Calculated properties

Cu2Ni2O5 (C2/m); r²SCAN+U; ΔEf -0.90 eV per atom
AgHf2O3(BO3) (P-1); HSE06; ΔEf -2.79 eV per atom
VPt2Sb3 (R-3); r²SCAN+rVV10; ΔEf -0.21 eV per atom
Ni2MoSe5 (P312); r²SCAN+rVV10; ΔEf -0.43 eV per atom
CsCuNi3O8 (P63/mmc); r²SCAN+U; ΔEf -0.93 eV per atom
AuCrGeTe5 (Pm); r²SCAN+rVV10; ΔEf -0.18 eV per atom
IrP2O5 (Cm); r²SCAN+rVV10; ΔEf -1.80 eV per atom
Mg2VSe4F (C2/m); r²SCAN+rVV10; ΔEf -1.46 eV per atom
SrSb2Te4 (Pnma); r²SCAN+rVV10; ΔEf -0.62 eV per atom
Fe5ZrO8 (R3m); HSE06; ΔEf -2.02 eV per atom
Y2PtSe5 (P-1); r²SCAN+rVV10; ΔEf -1.37 eV per atom
Ba3Mo2As4 (C2/m); r2SCAN; ΔEf -0.91 eV per atom
YAu3P2 (Cm); r²SCAN+rVV10; ΔEf -0.58 eV per atom
CuNiO3 (Imm2); r2SCAN; ΔEf -0.76 eV per atom
Cr4Sb2P3 (C2/m); r²SCAN+rVV10; ΔEf -0.31 eV per atom
Fe3IrO6 (Ia-3); r2SCAN; ΔEf -1.39 eV per atom